formula & symmetry & system & method & remark & result \\
\hline
InGaS2 & P21/m & (100) surface, 12.7 Å film & HSE06 & - & average nearest-neighbour interatomic distance 2.363 Å; vertical distance between the film's topmost and bottommost nuclei 10.57 Å; min. internuclear distance 2.180 Å \\
Ti$_2$Pt$_3$S$_5$Se$_5$ & P1 & - & HSE06+D3(BJ) & - & calculated largest gap near E$_F$ 0.783 eV; calculated energy gap between occupied and unoccupied states 0.783 eV \\
Hf$_6$GaP$_2$ (hafnium gallium phosphide) & P$\bar{6}$2m & (10$\bar{1}$0)-oriented surface, 18.5 Å slab & r2SCAN & - & work function Φ 3.75 eV \\
C1b NiMnSb & - & neutral point defect V$_\text{Sb}$, 24 atoms per supercell & PBEsol & - & DOS within ~0.4 eV of E$_F$ 0.412 states/eV per atom; spin polarization near the Fermi level 32.16 %; net spin magnetic moment per cell 31.86 Bohr magnetons; maximum local spin moment 3.636 Bohr magnetons \\
Sr-Mg-Ag-Zn compound SrMg$_4$AgZn$_2$ & R$\bar{3}$m & point defect Cd$_\text{Ag}$, 1-in-4 replacement & r2SCAN & - & substitution energy 0.22 eV \\
MnFe7 & Cmmm & - & SevenNet-l3i5 (machine-learned potential) & without LO-TO splitting & top zone-centre optical mode 279 1/cm \\
Cs$_2$KIrH$_6$ (cesium potassium iridium hydride) & Fm$\bar{3}$m & - & HSE06 & - & average volume per atom 17.4 Å^3/atom \\
Ca-Rh-Al compound Ca$_2$RhAl & R3m & (11$\bar{2}$0)-oriented surface, 8.4 Å slab & r2SCAN & - & work function Φ 3.19 eV \\
Mg$_3$Cd$_2$HgTe$_6$ (magnesium cadmium mercury telluride) & Cm & neutral point defect V$_\text{Te}$ (site 5 of 6), 36-atom supercell, elemental reference states & PBEsol & - & E$_{form}$ 2.22 eV \\
(010)-oriented Ag$_2$HgGeS$_3$Se surface & Cm & 7.9 Å slab & PBEsol & - & E$_{surf}$ 0.32 J/m² \\
FeSi-type RuSi & - & vanadium on the Ru site, 1-in-16 replacement & r2SCAN & - & net spin magnetic moment per cell 3 Bohr magnetons; maximum local spin moment 1.756 Bohr magnetons \\
BaLa3 & R-3m & (11-20) surface, 11.2 Å film & MS-B86bl & - & work function Φ 2.37 eV \\
Pd-Au-Sn compound Pd$_2$AuSn$_4$ & R$\bar{3}$m & (10$\bar{1}$1)-oriented surface, 11.2 Å slab & PBEsol+DMFT & - & maximum PM-phase persistent d-shell moment 0.004 Bohr magnetons; largest instantaneous d-electron local moment 0.712 Bohr magnetons; quasiparticle mass enhancement 1.004 \\
C49 TiSi$_2$ & Cmcm & - & r2SCAN & - & DOS within ~0.4 eV of E$_F$ 0.264 states/eV per atom \\
Ag$_2$B$_2$MnO$_6$ & R$\bar{3}$ & point defect Al$_\text{B}$, 1-in-8 replacement & r2SCAN & - & unit-cell parameter a 4.819 Å; unit-cell parameter c 17.40 Å; average bond length at the dopant site (3 nearest neighbors) 1.799 Å; change in cell volume per atom 0.957 % \\
In$_5$Ga$_2$P$_5$As$_2$ & Imm2 & point defect Si$_\text{As}$ (next to 4 In), 1-in-4 replacement & r2SCAN+SOC & doubtful: it includes the strain energy of another functional's geometry & substitution energy 1.68 eV \\